With r2SCAN+rVV10, we obtain for the reaction Zn-O + H2O → Zn-OH + H-O of one molecule with one Zn-O bond in amorphous ZnSnO3 (at one 1.99 Å bond picked as typical, with the attacked Zn bonded to 4 O, and the leaving O to 4 Zn at angles of 90°, 109° and 113° to the bond, in the product) (remark: a learned potential made the glass; other bonds change too; the search may have missed a lower form) an interatomic distance from the attacked Zn center to the leaving-group O of 3.09 angstrom, an interatomic distance from the attacked Zn center to the O of the reacting molecule of 2.11 angstrom, a distance between the attacking molecule's oxygen and the transferring hydrogen of 2.21 angstrom and a distance between the leaving O and the transferred H of 0.98 angstrom.